Computed values

HSE predicts that Sc6Zn5Si [Cmmm] has a density of states within about 0.4 eV of the Fermi level of 0.496 states/eV per atom.